formula & space group & case & theory & result \\
\hline
Mn3SiO4F2 & Pnma & at 600 K & r2SCAN+U & intragrain lattice thermal conductivity along a for a grain size of 100 nm 1.5 W m-1 K-1; intragrain lattice thermal conductivity along b for a grain size of 100 nm 1.7 W m-1 K-1; c-axis κ$_{ph}$ within one 100 nm crystallite 1.9 W m-1 K-1 \\
LiHgPO4 & P-421m & - & r2SCAN+rVV10 & rms atomic displacement of lithium per Cartesian direction at 298 K 0.115 Å; rms atomic displacement of mercury per Cartesian direction at 298 K 0.099 Å; rms atomic displacement of phosphorus per Cartesian direction at 298 K 0.085 Å; rms atomic displacement of oxygen per Cartesian direction at 298 K 0.111 Å \\